formula	space group	method	result
PtHf₂N₂I₄	C2/m, monoclinic	r2SCAN+D4	magnetization M 0.00 μ_B/atom
SrAu	Cmcm, orthorhombic	isotropic Eliashberg theory in PBEsol	superconducting transition temperature from isotropic Eliashberg theory 0.0 K
CaGe₂S₂	P3̄m1, trigonal	DFT (r2SCAN)	volumetric mass density 3.40 g/cm³; energy above the lowest-energy combination of other phases 34 meV atom⁻¹; cohesion energy 4.24 eV atom⁻¹; density of states at the Fermi level 0.01 per eV per atom
ordered BiSI₀.₅Br₀.₅	Pmc2₁, orthorhombic	hybrid DFT (HSE06)	calculated minimum direct band gap 2.52 eV
RbGeBr₃	Pna2₁, orthorhombic	DD-r2SCANH with spin-orbit coupling	offset of the lowest direct gap above the band gap computed with DD-r²SCANH 0.00 eV
Pb₃SnS₃I₂	P3m1, trigonal	r2SCAN+rVV10	electron density-of-states effective mass 0.37 m₀; electron effective mass in the lightest direction 0.39 m₀; electron effective mass in the heaviest direction 0.46 m₀; splitting between the lowest and next conduction bands at the conduction band minimum 1.03 eV; hole density-of-states effective mass 0.24 m₀; highest hole effective mass in any crystal direction 0.43 m₀
NbI₄Br	Pmmn, orthorhombic	r2SCAN+rVV10, at 0 K, by one route	P_s 0.0 μC/cm²
Cs₂P₃	Fmmm, orthorhombic	r2SCAN+rVV10 with independent particles and r2SCAN+rVV10's gap	ε_∞ (IPA) 6.50; polarization-dependent absorption edge shift 0.26 eV